Simulation summary

Within RPBE ΔSCF on r²SCAN+rVV10 geometries, a Ti atom (bonded to 4 I, and to O and 2 Ir of the surface) of intact adsorbed TiI4 on (2×2) phase of fcc-site O on Ir(111) at 1/4 ML coverage (adsorbate coverage of 0.98 per nm²) (remark: not checked against measurements; at best metastable, as a reacted form is lower; a bond of the surface opens; less sure for a transition metal in a compound) is found to have a core-level Ti 2p3/2 binding-energy shift (relative to Ti bonded to 4 I in gaseous titanium tetraiodide, after adding the adsorbate-free surface's work function) of -2.60 eV. Within r²SCAN ΔSCF on r²SCAN+rVV10 geometries, a Ti atom (in Cl3Ti; bonded to 3 Cl, and to 3 O of the surface) of the adsorbed product of the step O-H* + TiCl4 → O-TiCl3* + HCl on La₂O₃(0001) (hexagonal, hydroxylated, 10.0 OH/nm²) (adsorbate coverage of 0.83 per nm²) (remark: not checked against measurements; one of several forms of this termination; the surface is metastable, as it has a lower form; the product may have lower forms; a little less sure, as it converged slowly; less sure for a transition metal in a compound) is found to have a Ti 2p3/2 binding energy shift relative to Ti bonded to 4 Cl in gas-phase TiCl₄ of -3.81 eV and a final-state relaxation contribution to the Ti 2p3/2 chemical shift from titanium bonded to 4 chlorine atoms in the free TiCl₄ molecule of -1.54 eV. A surface Ti atom (bonded to H and 5 N; 0.1 Å below the adsorbate-free surface's top heavy atom) beside intact adsorbed AlHMe2 on clean TiN(100) surface (adsorbate coverage of 0.86 per nm²) was studied in RPBE ΔSCF on r²SCAN+rVV10 geometries (remark: its lab check passed, but had no case like this), where its XPS chemical shift of Ti 2p3/2 from the substrate component equals -0.01 eV. Within HSE06 ΔSCF on r²SCAN+rVV10 geometries, a surface Ti atom (bonded to 5 O, and to C of the adsorbate; 0.7 Å below the adsorbate-free surface's top heavy atom) beside intact adsorbed pyrrole on clean (101) face of TiO₂ in the anatase structure (adsorbate coverage of 0.86 per nm²) (remark: less sure, as electrons probably drifted into a level that the hole pulls down; less sure for a transition metal in a compound) is found to have a XPS chemical shift of Ti 2p3/2 from the substrate component of -0.19 eV. Within PBEsol ΔSCF on r²SCAN+rVV10 geometries, a surface Ti atom (bonded to 8 Si, and to P of the adsorbate; 0.1 Å below the adsorbate-free surface's top heavy atom) beside intact adsorbed PCl3 on pristine C54 TiSi₂(001) (adsorbate coverage of 0.64 per nm²) (remark: its lab check passed, but had no case like this; the thin slab distorts; the surface is metastable, as it has a lower form; at best metastable, as a reacted form is lower) is found to have a XPS chemical shift of Ti 2p3/2 from the substrate component of 0.07 eV. A Ti atom (in Cl3Ti; bonded to 3 Cl, and to 3 O of the surface) of the adsorbed product of the step O-H* + TiCl4 → O-TiCl3* + HCl on hydroxylated MgO(111) substrate with 13.1 × 10¹⁴ bridging OH groups/cm² (adsorbate coverage of 1.09 per nm²) was studied in PBEsol ΔSCF on r²SCAN+rVV10 geometries (remark: not checked against measurements; the product may have lower forms; less sure, as electrons probably drifted into a level that the hole pulls down; less sure for a transition metal in a compound), where its Ti 2p3/2 binding energy shift relative to Ti bonded to 4 Cl in gas-phase TiCl₄ equals -4.57 eV.